Simulation summary

Formula  Space group  System  Theory  Remark  Result  experimental value
YRu2Ga2C  P4/mmm  -  DFT-LDA  -  density of states within about 0.2 eV of the Fermi level 0.510 states/eV per atom  -
wurtzite BeO  P63mc  +1.5% biaxial strain in the (11-20) plane, other dimensions held  TASK  -  theoretical band gap 9.58 eV  unstrained BeO (P63mc): band gap 10.59 eV (ground-state structure, not zinc-blende; at Γ)
Ti6Al3CN2  C2/m  -  r²SCAN  -  volume 13.4 Å³ per atom  -
scandium nitride Sc₂N  #141  -  BEEF-vdW  -  density of states within about 0.2 eV of the Fermi level 1.004 states/eV per atom  -
intermetallic NiPt₂Cu  #47  -  DFT-LDA  -  energy of formation -0.08 eV per atom  -
Ga2SiS  I-42d  -  TM  doubtful  hole mass (harmonic mean over directions) 0.521 m_e  -
Ga₂AlP₂Bi  #119  -  PET-OMAD-S (machine-learned potential)  -  volume 23.5 Å³ per atom  -
magnesium mercury iodide Mg₂HgI₄  #166  -  DFT-LDA  -  lowest optical phonon at the zone centre (negative if imaginary) 19.83 cm⁻¹  -
AcLaTl2S4  P2/m  -  HSE12s  -  volume 30.4 Å³ per atom  -
Mg5Y  Cmmm  -  DFT-LDA  -  volume 23.0 Å³ per atom  -
gallium orthoniobate (GaNbO₄)  #216  -  r²SCAN  -  energy of formation -2.44 eV per atom  -
CaZn7O8  P3m1  +2.25% biaxial strain in the (10-10) plane, other dimensions held  r²SCAN  -  mean distance to the nearest neighbour 2.006 Å; shortest distance from Zn to its first shell of neighbours 1.967 Å; longest distance from Zn to its first shell of neighbours 2.041 Å  -
rubidium sodium mercury fluoride Rb₂NaHgF₆  #225  in the unit cell of Rb₂NaZnF₆  HSE  -  theoretical band gap 0.00 eV  -
Ti2HgCl4  C2/m  at 0.5 GPa  r²SCAN+D3(BJ)  -  lattice constant a 17.80 Å; lattice constant b 3.202 Å; lattice constant c 5.811 Å; density 4.397 g/cm³; mean distance to the nearest neighbour 2.553 Å; shortest distance from Ti to its first shell of neighbours 2.430 Å  -
cadmium magnesium zinc oxide Cd₂Mg₃ZnO₆  #1  -  GGA-PBEsol  -  elastic Debye temperature 375.3 K  -
zirconium tantalum vanadium nitride Zr₂TaVN₄  #156  -  MACE-MPA-0 (machine-learned potential)  -  lowest optical phonon at the zone centre (negative if imaginary) 86.96 cm⁻¹  -
copper aluminum silicide CuAl₄Si  #166  -  r²SCAN  -  density of states within about 0.2 eV of the Fermi level 0.275 states/eV per atom; Drude plasma energy (mean over directions) 6.359 eV; Drude plasma energy (in the basal plane) 7.136 eV; Drude plasma energy (along c) 4.411 eV; resistivity times mean free path, ρλ (mean over directions) 12.19 10⁻¹⁶ Ω m²; resistivity times mean free path, ρλ (in the basal plane) 10.04 10⁻¹⁶ Ω m²  -
strontium aluminum niobate (Sr₂AlNbO₆)  #87  uniaxial strain ε = -1.2% along [110]  GGA-PBEsol  -  lowest optical phonon at the zone centre (negative if imaginary) 29.97 cm⁻¹; mean electronic relative permittivity 4.640; long-wavelength refractive index (mean over directions) 2.154  -
Ga₂AlAsSb₂  #156  -  PET-OMat-S (machine-learned potential)  -  volume 28.1 Å³ per atom  -
Ga₃AlN₂As₂  #8  -  HSE  -  theoretical band gap 0.00 eV  -
tin zinc oxide Sn₂ZnO₃  #11  -  HSE  without LO-TO splitting  top optical phonon 606 cm⁻¹  -
intermetallic V₃Mo₅  #123  -  r²SCAN+rVV10+SOC  -  volume 14.5 Å³ per atom  -
Zr₂CO  #166  uniaxial strain ε = -1% along [0001]  GGA-PBEsol  -  resistivity times mean free path, ρλ (in the basal plane) 8.959 10⁻¹⁶ Ω m²; resistivity times mean free path, ρλ (along c) 21.62 10⁻¹⁶ Ω m²; energy relative to the unstrained cell 0.929 meV/atom; uniaxial stress, positive in tension -2.414 GPa  -
KNaO₆At₂  #146  -  r²SCAN  -  volume 16.1 Å³ per atom  -
Hf₂CP  #194  -  r²SCAN  -  theoretical band gap 0.00 eV  -
Al2PSb  Cm  on the lattice of Ga2PSb  PET-OMAD-S (machine-learned potential)  without LO-TO splitting  top optical phonon 427 cm⁻¹  -
intermetallic Mo₄Rh₃Pt  #42  -  GGA-PBEsol  -  bulk modulus 300 GPa  -
SnSiO4  Cmmm  -4.5% biaxial strain in the (001) plane, other dimensions held  HSE  -  theoretical smallest direct gap 5.475 eV  -
InSb  R-3m  -  HSE  -  theoretical band gap 0.00 eV  InSb (zincblende, F-43m): band gap 0.17 eV (300 K)
intermetallic BaPd₂Au  #166  -  PET-OMAD-S (machine-learned potential)  -  lowest optical phonon at the zone centre (negative if imaginary) 37.73 cm⁻¹  -
intermetallic KNaBaSn  #216  -  PET-MAD-S 1.6 (machine-learned potential)  -  lowest optical phonon at the zone centre (negative if imaginary) 83.61 cm⁻¹  -
lithium strontium arsenide LiSrAs  #194  -  SOGGA11  -  transverse speed of sound in a polycrystal 2.999 km/s; elastic Debye temperature 339.7 K  -